Simulation summary

tetragonal Zr2NbCN2 (I4/mmm) / r2SCAN / mean atomic volume: 12 Å3/atom
orthorhombic Cu6GaGe (Pmm2) / r2SCAN / mean atomic volume: 12 Å3/atom